## defect of charge +2 consisting of holes self-trapped as a peroxide in an amorphous oxide of indium, gallium and zinc in the atomic ratio 10:1:1, on atoms up to a few Å from an O site at the VB top, whose original bonds measured 2.08 Å to Zn and 2.10, 2.11 and 2.21 Å to In
DD-PBE0 results
remark: a learned potential made the glass; not checked against measurements, and a related check on crystals missed; one site in one model
transition level below conduction band (+2/0): 1.61 eV
transition level above valence band (+2/0): 1.15 eV

## amorphous InGaZnO4 of low density (5.24 g/cm³), In atom (with a share of the trapped electrons; neighbours O at 2.12, 2.16 and 2.28 Å; nearest metal Zn at 2.60 Å; 1.79 Å from the defect) at an O vacancy (charge 0; the missing O was bonded to 1 In and 2 Zn; nearest metals Zn at 1.6 Å, In at 1.8 Å, Zn at 2.1 Å, Zn at 3.8 Å and In at 4.0 Å)
r2SCAN results
remark: a learned potential made the glass
gain of s electrons in the atom's sphere (relative to the same atom without the defect): 0.19